HSE06 run on AuIn3O6 in P-1 finished: computed Eg^dir = 2.99 eV, computed Eg (with SOC) = 2.62 eV, ρ_calc = 8.62 g/cc, signed distance to the hull of all other phases (positive above) = 52 meV per atom
HSE06 run on cubic perovskite TiPbO₃ finished: computed Eg^dir = 2.73 eV